First-principles data

α-cristobalite SiO2(101) with 4.9 Si-H per nm², reaction Si-H* + Hf(MeCp)2Me(OMe) → Si-OMe* + HfH(MeCp)2Me (Hf(MeCp)2Me(OMe) = methoxo(methyl)bis(methylcyclopentadienyl)hafnium), 1.63 nm² cell by rev-vdW-DF2//r2SCAN+rVV10 (remark: r2SCAN+rVV10 missed its lab check on barriers; a lower path may exist) => activation energy E$_a$ referenced to the adsorbed state 1.21 eV, E$_{TS}$ relative to the separated reactants 0.65 eV
amorphous InGaZnO$_4$ surface with an OH density of 6.9 nm⁻², reaction Ru(PhEt)(Et-chd) → Ru(PhEt)* + Et-chd (Ru(PhEt)(Et-chd) = (1-ethyl-1,4-cyclohexadiene)(ethylbenzene)ruthenium), 1.16 nm² cell by optB88-vdW//r2SCAN+rVV10 (remark: r2SCAN+rVV10 missed its lab check on barriers; a lower path may exist; crowded by its periodic images; one patch of a glass that a learned potential made; the saddle may be that of another motion; the slab has a lower form) => activation energy E$_a$ referenced to the adsorbed state 1.54 eV
amorphous HfO$_2$ surface with an OH density of 6.7 nm⁻², reaction Mo(NMe2)4 → Mo(NMe2)3* + NMe2* (Mo(NMe2)4 = tetrakis(dimethylamido)molybdenum), 1.19 nm² cell by HSE06-D3(BJ)//r2SCAN+rVV10 (remark: r2SCAN+rVV10 missed its lab check on barriers; a lower path may exist; a spin crossing wasn't calculated; a structure isn't fully relaxed; crowded by its periodic images; one patch of a glass that a learned potential made; other bonds change too; the path was followed in a higher electronic state) => activation energy E$_a$ referenced to the adsorbed state 1.48 eV, E$_{TS}$ relative to the separated reactants 0.09 eV
pristine TiN(100), reaction Mo(CO)6 → Mo(CO)5* + CO* at a full inhibitor layer of benzenethiol (bound by PhSH → C6H5S* + ½ H2; 2.8 per nm²), 1.78 nm² cell by optB88-vdW//r2SCAN+rVV10 (remark: not checked against measurements; from a constrained structure, not a true saddle; its electronic state is in doubt; the inhibitors move aside, over an unknown barrier) => activation energy E$_a$ referenced to the adsorbed state 1.39 eV
(0001)-oriented β-Si$_3$N$_4$ surface exposing 6.0 Si-H sites/nm² and 6.0 NH sites/nm², reaction Ru(tmm)(CO)3 → Ru(tmm)(CO)2* + CO (Ru(tmm)(CO)3 = tricarbonyl(trimethylenemethane)ruthenium), 1.50 nm² cell by optB88-vdW//r2SCAN+rVV10 (remark: r2SCAN+rVV10 missed its lab check on barriers; from a constrained structure, not a true saddle) => activation energy E$_a$ referenced to the adsorbed state 1.55 eV, E$_{TS}$ relative to the separated reactants 0.90 eV
Si(110), with one H on each top Si atom, reaction Si-H* + Si3H8 → Si-SiH3* + SiH3(SiH3), 1.25 nm² cell by r2SCAN+rVV10 (remark: this method missed its lab check on barriers) => activation energy E$_a$ referenced to the adsorbed state 2.35 eV, E$_{TS}$ relative to the separated reactants 2.02 eV
pristine W(110), reaction [C6H5N]H* + Ta(NtBu)(NMe2)3 → [C6H5N]Ta(NtBu)(NMe2)2* + HNMe2 (Ta(NtBu)(NMe2)3 = (tert-butylimido)tris(dimethylamido)tantalum) at a full inhibitor layer of aniline (bound by aniline → C6H6N* + ½ H2; 2.7 per nm²), less one molecule per cell,, 1.48 nm² cell by r2SCAN+rVV10 (remark: not checked against measurements; from a constrained structure, not a true saddle; its electronic state is in doubt) => activation energy E$_a$ referenced to the adsorbed state 0.78 eV
bare amorphous Al2O3, reaction Ru(dmbd)(CO)3 → RuC9H10O3* (in which its C bonds to the surface's O; Ru(dmbd)(CO)3 = tricarbonyl(2,3-dimethylbutadiene)ruthenium), 1.11 nm² cell by HSE06-D3(BJ)//r2SCAN+rVV10 (remark: r2SCAN+rVV10 missed its lab check on barriers; one patch of a glass that a learned potential made) => activation energy E$_a$ referenced to the adsorbed state 0.37 eV, E$_{TS}$ relative to the separated reactants -0.88 eV
amorphous MoO$_3$ with 4.1 × 10¹⁴ OH/cm² (model of Mo native oxide), reaction C2H3O2* + H2 → AcOH + H* at a full inhibitor layer of acetic acid (bound by AcOH + OH* → C2H3O2* + H2O; 4.1 per nm²), 1.46 nm² cell by ωB97M-V//r2SCAN+rVV10 (remark: r2SCAN+rVV10 missed its lab check on layers' densities and losses; from a constrained structure, not a true saddle; one patch of a glass that a learned potential made; the reference surface relaxed to a lower form) => activation energy E$_a$ referenced to the adsorbed state 1.33 eV, E$_{TS}$ relative to the separated reactants 1.26 eV
pristine Cu(111), reaction Cu(dmap)2 → Cu(dmap)* + dmap* (Cu(dmap)2 = bis(1-dimethylamino-2-propoxo)copper), 1.48 nm² cell by rev-vdW-DF2//r2SCAN+rVV10 (remark: r2SCAN+rVV10 missed its lab check on barriers; a higher saddle may lie on the way; a lower, reacted state exists) => activation energy E$_a$ referenced to the adsorbed state 0.53 eV
pristine Ru(10$\bar{1}$0), reaction Hf(NMe2)4 → C8H23HfN4* + H* (by C-H scission; Hf(NMe2)4 = tetrakis(dimethylamido)hafnium) at a full inhibitor layer of aniline (bound by aniline → C6H6N* + ½ H2; 3.3 per nm²), 0.92 nm² cell by r2SCAN+rVV10 (remark: not checked against measurements; an unconfirmed saddle; crowded by its periodic images; r2SCAN+rVV10's magnetism here may be an artefact; the inhibitors move aside, over an unknown barrier) => activation energy E$_a$ referenced to the adsorbed state 1.84 eV
amorphous WO3 with 4.1 OH per nm² (a model of tungsten's native oxide), carrying the product of O-H* + Ru(dmbd)(CO)3 → O-Ru(CO)3(dmbd·H)*, reaction Ru(CO)3(dmbd·H)* + H2 → Ru(CO)2(dmbd·H)(H2)* + CO, 1.46 nm² cell by HSE06-D3(BJ)//r2SCAN+rVV10 (remark: not checked against measurements; one patch of a glass that a learned potential made; the ligand could probably leave far faster unaided; the saddle may be that of another motion) => activation energy E$_a$ referenced to the adsorbed state 1.39 eV, E$_{TS}$ relative to the separated reactants 1.23 eV
pristine Co(0001), reaction Ru(acac)3 → C15H20O6Ru* + H* (by C-H scission; Ru(acac)3 = tris(acetylacetonato)ruthenium), 1.47 nm² cell by r2SCAN+rVV10 (remark: this method missed its lab check on barriers; a higher saddle may lie on the way; crowded by its periodic images; the adsorbed molecule has a nearly broken bond) => activation energy E$_a$ referenced to the adsorbed state 1.12 eV
Cu$_2$O(100) slab with 5.6 bridge-bonded OH per nm² (native Cu oxide model), reaction O-H* + MoO2(acac)2 → O-MoO(OH)(acac)2* (MoO2(acac)2 = bis(acetylacetonato)dioxomolybdenum), 1.43 nm² cell by r2SCAN+rVV10 (remark: this method missed its lab check on barriers; a higher saddle may lie on the way; an unconfirmed saddle; crowded by its periodic images) => activation energy E$_a$ referenced to the adsorbed state 1.36 eV
wurtzite CoO(0001) with 5.7 bridging OH per nm² (a model of cobalt's native oxide), carrying the product of O-H* + Mo(NtBu)2(NMe2)2 → O-Mo(NtBu)2(NMe2)* + HNMe2, reaction Mo(NtBu)2(NMe2)* + H2 → MoH(NtBu)2* + HNMe2, 1.40 nm² cell by HSE06-D3(BJ)//r2SCAN+rVV10 (remark: not checked against measurements; the reference surface relaxed to a lower form) => activation energy E$_a$ referenced to the adsorbed state 1.15 eV, E$_{TS}$ relative to the separated reactants 1.07 eV, reaction energy before product desorption, relative to the separated reactants -0.49 eV, ΔE$_r$ for non-interacting reactants going to non-interacting products 0.70 eV, desorption energy of the gaseous by-product 1.19 eV
Si$_{0.5}$Ge$_{0.5}$(100)-(2×1):H (1 H per dimer atom), reaction Si-H* + Si3H8 → Si-SiH(SiH3)2* + H2, 1.22 nm² cell by HSE06-D3(BJ)//r2SCAN+rVV10 (remark: r2SCAN+rVV10 missed its lab check on barriers; one random arrangement of the alloy) => activation energy E$_a$ referenced to the adsorbed state 2.11 eV, E$_{TS}$ relative to the separated reactants 1.42 eV
bare cubic TaN(100), distorted, reaction SiMe3(NMe2) → SiMe3* + NMe2* (SiMe3(NMe2) = (dimethylamino)trimethylsilane), 1.54 nm² cell by r2SCAN+rVV10 (remark: this method missed its lab check on barriers; a structure isn't fully relaxed; the ideal slab's distortion is peculiar to this cell; the saddle may be that of another motion) => activation energy E$_a$ referenced to the adsorbed state 0.38 eV, E$_{TS}$ relative to the separated reactants -1.06 eV
bare NiSi(010), in the setting Pnma, whose b is the shortest axis, reaction Hf(NEtMe)4 → C12H31HfN4* + H* (by C-H scission; Hf(NEtMe)4 = tetrakis(ethylmethylamido)hafnium), 2.26 nm² cell by optB88-vdW//r2SCAN+rVV10 (remark: r2SCAN+rVV10 missed its lab check on barriers; the slab has a lower form) => activation energy E$_a$ referenced to the adsorbed state 1.10 eV, E$_{TS}$ relative to the separated reactants -1.42 eV
hydroxylated hexagonal La$_2$O$_3$(0001) (10.0 OH/nm²), reaction Ru(tmm)(CO)3 → Ru(tmm)(CO)2* + CO (Ru(tmm)(CO)3 = tricarbonyl(trimethylenemethane)ruthenium), 1.20 nm² cell by optB88-vdW//r2SCAN+rVV10 (remark: r2SCAN+rVV10 missed its lab check on barriers; a lower path may exist; includes a rearrangement of the surface; other bonds change too; the slab has a lower form; the surface has many forms, and lower ones may exist) => activation energy E$_a$ referenced to the adsorbed state 1.45 eV